Computed values

Calculations on substitutional P on the Ir site at the Σ3 (111)[11̄0] symmetric tilt grain boundary of CsCl-type IrAl (one segregated atom for every 0.62 nm² of boundary) with RPBE (remark: not checked against measurements) yield a segregation energy at the most stable site, relative to a substitutional site in bulk IrAl (negative = favorable segregation) of -1.68 eV.
With RPBE on r2SCAN geometries, we obtain for the I2 stacking fault on (0001) in Re (P63/mmc) (under 2% tensile biaxial strain in the plane) (remark: not checked against measurements) a planar fault energy of 197 mJ/m².
Calculations on a surface Si atom (bonded to 3 Si, and to O of the adsorbate; 2.0 Å below the adsorbate-free surface's top heavy atom) beside reacted CO2 (turned into C2H3O2 (with CH3 from the slab, on Si)) on Si(111)–CH₃ (one Si–CH₃ bond on each surface Si) (surface coverage 0.87 nm⁻²) with r2SCAN on r2SCAN+rVV10 geometries (remark: other products may be lower) yield a Q_Bader of Si (ground state) of 0.45 e and a Bader charge of Si with the core hole (hole charge included) of -0.43 e.
With r2SCAN+rVV10//rev-vdW-DF2, we obtain for the reaction CH2CCHCCH* → CH2CCH* + CHC* on Al-terminated RuAl(100) (remark: not checked against measurements) a reaction energy with each species adsorbed separately of 0.74 eV.
With a collision-limit estimate on ωB97M(2)//PBE0-D3(BJ), we obtain for the gas-phase reaction Fe(C6H6)(cod) → Fe(C6H6) + cod (cod: 1,5-cyclooctadiene) (remark: not checked against measurements; the functionals disagree widely; far from the other functionals) a common logarithm of an upper bound on the high-pressure-limit rate constant in s⁻¹ at 200 °C of -24.4, a common logarithm of an upper bound on the high-pressure-limit rate constant in s⁻¹ at 300 °C of -16.6 and a common logarithm of an upper bound on the high-pressure-limit rate constant in s⁻¹ at 400 °C of -11.0.
Calculations on the reaction W(N(CH3)2)* + H* → W* + HN(CH3)2* on Si-terminated tetragonal WSi2(112) with optB88-vdW//rev-vdW-DF2 (remark: the same calculation in rev-vdW-DF2 missed its lab check; only an estimate, as no saddle converged) yield a reaction barrier referenced to the separately adsorbed reactants of 1.90 eV.
With harmonic transition-state theory on rev-vdW-DF2, we obtain for CuH* + H* → Cu* + H₂* on Cu(111) (remark: this method missed its lab check on barriers) a log10 k_fwd (s⁻¹ per site, unit coverages) at 200 °C of 6.1, a log10 k_fwd (s⁻¹ per site, unit coverages) at 300 °C of 7.5, a log10 k_fwd (s⁻¹ per site, unit coverages) at 400 °C of 8.4 and a log10 kb (s⁻¹ per site, unit coverages) at 300 °C of 5.3.
Calculations on the gas-phase dissociative ionization e⁻ + FeI2(CO) → FeI(CO) + I⁺ + 2 e⁻ with r2SCAN-D4//ωB97X-D3(BJ) (remark: not checked against measurements; includes a large, rough spin-orbit shift) yield a 0 K thermochemical threshold energy of 12.48 eV.
Calculations on gaseous PtCl2(CO)2 (name: dicarbonyldichloroplatinum) with binary-encounter-Bethe (BEB) theory on Hartree-Fock orbitals with an ωB97M-V threshold (remark: not checked against measurements; Hartree-Fock's electronic state may differ from DFT's) yield a maximum total ionisation cross section by electron impact of 15.8 Å² and an electron energy at the ionization cross section maximum of 82 eV.
Calculations on interstitial Mo in Ta3N5 (Cmcm) (with the pure elements as reservoirs) with HSE06 (remark: a lower state may be missing; a hybrid suits this metal reservoir poorly; not checked against measurements) yield a defect formation enthalpy with the Fermi energy at midgap of -0.59 eV, a defect charge state q (EF at midgap) of 4 e, a formation energy (charge +5, Fermi level at VBM) of -5.87 eV, a formation energy (charge +4, Fermi level at VBM) of -5.13 eV, a formation energy (charge +2, Fermi level at VBM) of -2.23 eV and a formation energy (charge +1, Fermi level at VBM) of -0.39 eV.
Calculations on the aqueous conversion of [Cu(C2H5O7P2)(H2O)4]⁻ (distorted square pyramidal, doublet, ligand bound by 1 phosphoryl O, protonated at alcohol O and phosphoryl O) to [Cu(C2H5O7P2)(H2O)3]⁻ (trigonal bipyramidal, doublet, ligand bound by 2 phosphoryl O, protonated at alcohol O and phosphoryl O) (balanced by liquid water; ligand, in any protonation state: 1-hydroxyethane-1,1-diphosphonate) with PBE0-D3(BJ)/SMD//B3LYP-D4 with no outer waters (remark: not checked against measurements) yield a ΔG⦵ at 25 °C of -11.1 kJ mol⁻¹.
Calculations on Mg_Ga with added H near the a-Al₂O₃/a-InGaZnO₄ interface (depth in a-InGaZnO₄ = 2.3 Å, relative to interface 1) with HSE06 (remark: one site in one model; includes a wider rearrangement of the stack; this method missed its lab check) yield an E(+2/0) − EV, with EV of amorphous InGaZnO₄ of 1.29 eV.
Calculations on the reaction F* + MoOCl4 → MoOFCl4* (bound by one of its O in the place of that F) on amorphous Al2O3 with 7.2 F per nm² (1.11 nm² cell, gas at 10 Pa) with transition-state theory on r2SCAN+rVV10 (remark: this method missed its lab check on sticking probabilities; includes a rearrangement of the surface; one patch of a glass that a learned potential made; the slab has a lower form; with estimated vibrations) yield a log10 of the pre-exponential factor for the reaction from the adsorbed state in s⁻¹ at 250 °C of 11.7 and a log10[k(250 °C)/s⁻¹] for the adsorbed precursor state reacting of 1.4.
With LAK + Landauer transport, we obtain for the Cu(111)/Rh(111) interface between fcc Cu and fcc Rh (bottom-to-top order, 16:13 surface-cell match, maximum strain 2.2%, 14° twist between close-packed rows of successive crystals) (remark: the same calculation in r2SCAN missed its lab check; an idealized interface) a Sharvin-corrected specific resistance of 0.451 fΩ m², an average electron reflection coefficient, incident from the bottom Cu of 20.5 %, an average electron reflection coefficient, incident from the top Rh of 59.7 % and an area-normalized Landauer conductance of 0.8887 ×10¹⁵ S/m².
Calculations on interstitial H at the coincidence interface of B20 CoSi(001) with N-terminated TiN(111) (one solute atom per 1.15 nm², matched at 6:15 surface cells, rotated by 0°, TiN strained by 1.5% and -2.4%) with r2SCAN (remark: this method missed its lab check; an idealized interface, with no sites tried inside the TiN; may not be fully relaxed; the host has moments that may be an artifact; the interface was relaxed in a higher electronic state) yield a solute-induced change in the work of separation per solute atom in the Rice-Wang model, solute on the CoSi side after fracture (negative = embrittling) of -0.44 eV and a change in Griffith work of interfacial separation due to the solute, per unit area, solute on the CoSi free surface after cleavage of -0.06 J/m2.
Calculations on beta-MoNi₄ with r2SCAN + Boltzmann transport with electron-phonon scattering (remark: this method missed its lab check on Hall coefficients for a constant mean free path) yield a low-field Hall coefficient R0 for H ∥ a at T = 295 K of 1.83 ×10⁻¹⁰ m³/C, an ordinary weak-field Hall coefficient at 295 K with the field along the c axis (negative for electron-like carriers) of 0.895 ×10⁻¹⁰ m³/C, a directionally averaged low-field Hall coefficient R0 at T = 295 K of 1.52 ×10⁻¹⁰ m³/C and a phonon-limited μH at 295 K (from directional averages) of 4.6 cm²/Vs.
Calculations on a Zn atom (bonded to 4 O; 3.42 Å from the defect) at an O vacancy (charge +2; the missing O was bonded to 1 In, 1 Ga and 1 Zn; nearest metals Zn at 2.2 Å, Ga at 3.0 Å, Zn at 3.4 Å, In at 3.4 Å and Zn at 3.4 Å) in a-InGaZnO₄ at a low density of 5.24 g/cm³ with r2SCAN (remark: not checked against measurements; a learned potential made the glass; the structure isn't a minimum in HSE06; includes a lasting rearrangement of the glass; without the cell's charged background, about 0.2 eV higher per unit of positive charge; with the core hole its sign may differ) yield a ΔEB(Zn 1s, initial state) with respect to the pristine-film Zn average of 0.39 eV and an initial-state ΔBE(Zn 1s) vs. the same atom without the defect of 0.32 eV.
With PBE0-D3(BJ)//ωB97X-D3(BJ), we obtain for the gas-phase dissociative ionization e⁻ + Rh(thd)(CO) → Rh(CO)⁺ + thd + 2 e⁻ (thd: 2,2,6,6-tetramethyl-3,5-heptanedionato) (remark: not checked against measurements) a 0 K thermochemical threshold energy of 11.31 eV.
With DD-PBE0, we obtain for interstitial H in amorphous In-Ga-Zn oxide (In:Ga:Zn = 1:3:2) (168-atom sample no. 5, Fermi level at the conduction band minimum, against ½H2) (remark: a learned potential made the glass; the activation energy is too high, to judge by measurements; the highest saddle's energy is only estimated) a sum of the lowest formation energy and the long-range migration barrier, charge +1 of 1.15 eV.
With r2SCAN on r2SCAN+rVV10 geometries, we obtain for a C atom (in C3NiO3; bonded to O and Ni, and to Ru of the surface; one of 2 alike) of the adsorbed product of the step Ni(CO)4 → Ni(CO)3* + CO* on bare Ru(0001) (coverage 0.99 per nm²) (remark: the product may have lower forms) a Q_Bader of C (ground state) of 0.79 e, a Bader charge of C with the core hole (hole charge included) of 0.12 e and a Bader electron gain ΔN of the adsorbate in response to core ionization (overestimates the transferred charge) of 1.07.
With ωB97M-V/SMD//B3LYP-D4 with no outer waters, we obtain for the aqueous conversion of [Y(OH)(H2O)7]²⁺ (dodecahedral, singlet) to [Y(OH)(H2O)5]²⁺ (octahedral, singlet) (equation balanced using liquid H2O) (remark: not checked against measurements) a ΔG⦵ at 25 °C of 7.9 kJ mol⁻¹.
With ωB97M-V//r2SCAN+rVV10, we obtain for XeF₂ on a suspended single layer of MoS₂ (associative (non-dissociative) adsorption at 0.72 nm⁻²) (remark: not checked against measurements) a binding energy to the surface (negative if bound) of -0.30 eV.
Calculations on the electron-impact fragmentation of SO₂Br₂ gas into the cation SOBr₂⁺ and the atomic anion O⁻ with r2SCAN-D4//ωB97X-D3(BJ) (remark: not checked against measurements) yield a 0 K thermochemical threshold energy of 12.63 eV.
With RPBE on rescaled rev-vdW-DF2 geometries, we obtain for the Mo_Ni defect 0.3 Å beneath the Ni/Si-terminated (111) surface of NiSi (indexed with b < a < c, Mo off-site after relaxation) (remark: the same calculation in rev-vdW-DF2 missed its lab check on pure metals) a substitution energy of Mo for Ni relative to solid Mo and ferromagnetic bulk Ni of 1.18 eV and an impurity segregation energy, E(this site) − E(same site type 4.0 Å deep) of -0.12 eV.
With r2SCAN+rVV10, we obtain for CHF₃ on a suspended single layer of WSe₂ (associative (non-dissociative) adsorption at 0.66 nm⁻²) a minimum nonbonded F(ads)···Se(surf) distance of 3.46 Å, a maximum change in C–F bond length upon adsorption of 0.002 Å and a maximum change in C–H bond length upon adsorption of 0.001 Å.
With scalar-relativistic r2SCAN, we obtain for a neutral Br atom interacting with a neutral Rh atom in vacuum (lowest unrestricted SCF solution located) an expectation value of the total spin-squared operator S² at r = 1.5 Å of 2.01, an expectation value of the total spin-squared operator S² at r = 1.6 Å of 2.01, an expectation value of the total spin-squared operator S² at r = 1.8 Å of 2.01, an expectation value of the total spin-squared operator S² at r = 2 Å of 2.01 and an expectation value of the total spin-squared operator S² at r = 2.2 Å of 2.01.
Calculations on the reaction Ni(dmap)2(g) + 2 SiH3Cl(g) → NiSi2(s) + CH3N(CH3)CH2C(CH3)O(g) + CH3CHCH2(g) + CH3NCH2(g) + 2 H2(g) + 2 HCl(g) + H2O(g) (dmap: 1-dimethylamino-2-propoxide) with ωB97M(2) with measured sublimation enthalpies and rev-vdW-DF2's formation energy of the solid (remark: the same calculation in ωB97M-V missed its lab check) yield a 298 K reaction enthalpy of 2.18 eV.
Calculations on the perovskite modification of SrZrO₃ ((001)-oriented film under +3% biaxial strain, Pnma phase, pseudocubic axes with a ≤ b) with r2SCAN+rVV10 (remark: this method missed its lab check; r2SCAN+rVV10 missed a lab check of how strain shifts anatase's soft mode) yield a polar soft-mode frequency ωSM along a of 91 cm^-1, a wavenumber of the soft transverse optical phonon polarised along b of 91 cm^-1, a soft-mode frequency along the c axis of 119 cm^-1, a fractional soft-mode contribution to ε_ion along a of 0.38, a relative contribution of the soft mode to the lattice dielectric constant along b of 0.38 and a soft-mode fraction of the ionic dielectric constant along c of 0.38.
Calculations on the gas-phase reaction Al(CH3CH(CH2)CH3)2(Me-amd) → Al(CH3CH(CH2)CH3)(Me-amd)(CH3) + CH3CHCH2 (Me-amd: N,N'-dimethylacetamidinate) with PBE0-D3(BJ) (remark: the same calculation in ωB97M-V missed its lab check on main-group barriers) yield a one-step enthalpy of activation, 298 K of 215.6 kJ mol⁻¹ and a transition-state entropy relative to reactants at 298 K and 1 bar, one step of -8 J/(mol K).
With r2SCAN+rVV10, we obtain for a rocksalt MgO/CaO (110) superlattice (sublayers of 1 and 1 cation planes, respectively, stress-free P4/mmm structure) (remark: not checked against measurements) a fraction of O character at the top of the valence band of 0.97, a Mg-projected weight of the conduction band edge of 0.44, an O-projected weight of the conduction band edge of 0.37 and a Ca-projected weight of the conduction band edge of 0.18.
With detailed balance with unit sticking on rev-vdW-DF2, we obtain for AlF3 adsorbed on Mo(321) (remark: this method missed its lab check on binding energies) a log10 k_des(200 °C) in s⁻¹ of -11.1, a log10 k_des(300 °C) in s⁻¹ of -6.3 and a log10 k_des(400 °C) in s⁻¹ of -3.0.
With HSE06-D3(BJ)//r2SCAN+rVV10, we obtain for HfCl4 adsorbed on a full inhibitor layer of benzenethiol (bound by PhSH + NH2* → C6H5S* + NH3; 3.4 per nm²), less one molecule per cell, on a-Si₃N₄ slab terminated by NH₂ (4.3 nm⁻²) and NH (4.3 nm⁻²) (cell footprint 1.16 nm²) (remark: not checked against measurements; one patch of a glass that a learned potential made; the slab has a lower form) a molecular ΔE_ads (negative for binding) of -1.55 eV.